MgS in R3m by r²SCAN → shear modulus 21 GPa, Young's modulus E 57 GPa
LiIr in P-6m2 by r²SCAN → shear modulus 67 GPa, Young's modulus E 177 GPa
SrNdON in P4/nmm, No. 129 by r²SCAN → shear modulus 67 GPa, Young's modulus E 163 GPa
cubic BaF2 in Fm-3m by r²SCAN → shear modulus 26 GPa, Young's modulus E 68 GPa [expt.: shear modulus = 25 GPa, Young's modulus = 65 GPa (cubic, polycrystal, 293 K)]
Ti$_{2}$NbTc$_{3}$ in Cmmm, No. 65 by r²SCAN → shear modulus 95 GPa, Young's modulus E 249 GPa
NaThMg$_{2}$P$_{2}$N in P4/nmm, No. 129 by r²SCAN+rVV10 → shear modulus 36 GPa, Young's modulus E 90 GPa
Ti2WO7 in C2/m by r²SCAN+U → shear modulus 73 GPa, Young's modulus E 189 GPa
CoPt$_{2}$Al$_{2}$ in I4/mmm, No. 139 by PBEsol → shear modulus 73 GPa, Young's modulus E 196 GPa
FeCoB in Ima2, No. 46 by r²SCAN → shear modulus 145 GPa, Young's modulus E 367 GPa
NaBa$_{7}$Bi$_{3}$Se$_{3}$ in R3, No. 146 by r²SCAN → shear modulus 14 GPa, Young's modulus E 37 GPa
NiIn in C2/m, No. 12 by r²SCAN → shear modulus 51 GPa, Young's modulus E 134 GPa
ScMn2Co2Ni2Sb3 in I-4m2 by r²SCAN → shear modulus 67 GPa, Young's modulus E 170 GPa
NaGdTiO$_{4}$ in Pbcm, No. 57 by r²SCAN → shear modulus 53 GPa, Young's modulus E 139 GPa
CaAlCrO$_{4}$ in P2$_{1}$/m, No. 11 by r²SCAN → shear modulus 91 GPa, Young's modulus E 231 GPa
LiMgScTeO$_{6}$ in P1, No. 1 by r²SCAN → shear modulus 64 GPa, Young's modulus E 164 GPa
CaMgAl$_{4}$C$_{4}$ in P$\bar{3}$m1, No. 164 by r²SCAN → shear modulus 108 GPa, Young's modulus E 256 GPa